crystal & space group & system & functional & remark & E_form [eV] \\
\hline
Sb6S2Se3Te4 & #1 & neutral Se vacancy (VSe) (site 2 of 3), 30-site supercell, all Δμ = 0 relative to the elemental phases & PBEsol+D3(BJ) & doubtful: it includes the strain energy of another functional's geometry & 1.64 \\